Calculated properties

compound & space group & case & theory & remark & E_surf [J m-2] & measured \\
\hline
orthorhombic MnNiP(010) surface & Pnma & 6.9 Å film & PBE & doubtful: it includes the strain energy of another functional's geometry & 1.93 & - \\
rutile-type silica(001) surface & - & 12.1 Å film & LDA & doubtful: it includes the strain energy of another functional's geometry & 3.16 & SiO2 (phase not stated): mean surface energy 0.2577 J/m² (powder, filler surface in air, sum of dispersion and polar components, gravimetric wetting measurement) \\